Computed values

crystal  space group  system  functional  remark  result
HCHO adsorbed on Al/Cu-terminated θ-CuAl2(101)  -  -  rev-vdW-DF2  -  smallest bond length between C of the adsorbate and Al of the surface 2.03 Å; smallest bond length between O of the adsorbate and Al of the surface 1.81 Å; smallest bond length between O of the adsorbate and Cu of the surface 2.11 Å; longest C–H bond in the adsorbed species 1.11 Å; internal C-O bond length of the adsorbate 1.45 Å
gas-phase dissociative ionization e⁻ + Co(CO)(NO)(thf) → Co(CO)(thf) + NO⁺ + 2 e⁻  -  thf: tetrahydrofuran  B2GP-PLYP-D3(BJ)//ωB97X-D3(BJ)  not checked against measurements; spin-contaminated; an electronic state is unsure  minimum energy thermochemically required for the reaction at 0 K 10.87 eV
monoclinic ZrO2  -  scandium on the zirconium site (Sc_Zr), charge 0, spin 1/2, about C1 symmetry, nucleus: O with 2 Zr at 2.02 to 2.05 Å and 1 Sc at 2.15 Å, 2.74 Å from the atom with the most spin  r2SCAN on HSE06 geometries  a lower, rearranged state exists; in a test radical the isotropic part was over 25% off the all-electron value  a_iso(¹⁷O) -6.84 MHz; electron–nuclear dipolar coupling constant T for ¹⁷O (A∥ = A_iso + 2T) -7.96 MHz
bond-breaking step N2O* → N2* + oxygen adatom on iridium (111) with a preadsorbed CO density of 7.8 nm⁻²  -  1.03 nm² surface supercell  rev-vdW-DF2  -  stretched N-O bond length in the TS geometry (bond breaking) 1.55 Å; magnitude of the imaginary vibrational wavenumber at the saddle point, slab kept rigid 462 cm⁻¹; net Bader charge of the adsorbate at the transition state -0.76 e; zero-point energy correction to the forward activation energy -0.03 eV
second transition state in the aqueous oxidation of the Si-Si bond of SiH2-Si on an edge of a ten-atom cage cut from silicon and capped with H, as on a (100) face (a cluster model of silicon) by H2O2 with NH3  -  3 further explicit waters, etchant at 1 mol/L, its parts already together, multistep oxidation; at this point: Si-O forms, Si-Si breaks, O-O breaks and H transfer  ωB97M-V/SMD//B3LYP-D4  -  Wiberg bond index of the Si–Si bond to the leaving group 0.62; partial charge on the central Si from IAO population analysis 0.58 e; IAO partial charge of the leaving silicon atom -0.02 e
antipolar orthorhombic (Pbca) HfO2 with Be on 3.12% of the cation sites and compensating vacancies on 1.56% of the O sites  -  clamped to the polar phase's (111) plane at 0% biaxial strain, in its own lowest orientation, one quasi-random Hf31BeO63 cell  HSE06 on r2SCAN+rVV10 geometries  not checked against measurements  energy referenced to the polar Pca21 film -5.4 meV per formula unit
one S atom on free-standing monolayer h-BN with a six-atom pore (one ring) whose 6 edge atoms are each terminated by one H  -  -  HSE06-D3(BJ) on r2SCAN+rVV10 geometries  r2SCAN+rVV10 missed the one such barrier measured; bonds of the sheet break open; the atom probably desorbs more easily than it passes; partly strain, at r2SCAN+rVV10's lattice constant  through-sheet diffusion barrier measured from the landing position 2.19 eV
4H-SiC  P63mc  Ge on Si's site next to Mg on Si's site, on the hexagonal site of Si and the quasi-cubic site of Si, net spin 1 μB at charge -1 and 0 μB at charge -2  r2SCAN  the pair isn't bound at some charges; this method missed its lab check  transition level ε(2-/-) measured from the VBM 0.93 eV; transition level ε(2-/-) measured down from the CBM 1.68 eV